ωB97M-V/SMD//B3LYP-D4 with no outer waters predicts that aqueous [TiO(C6H5NO2)(H2O)4]²⁺ (distorted octahedral, singlet, ligand bound by 1 carboxyl O, protonated at ring N; ligand, in any protonation state: picolinate) has an intrinsic atomic orbital (IAO) charge of the Ti atom of 1.45 e, an intrinsic atomic orbital charge on the picolinate ligand of 0.41 e, a q_IAO(O_oxo) of -0.57 e, a mean net charge per inner-sphere water molecule in the intrinsic atomic orbital basis of 0.18 e and a max q_IAO(H) of 0.457 e.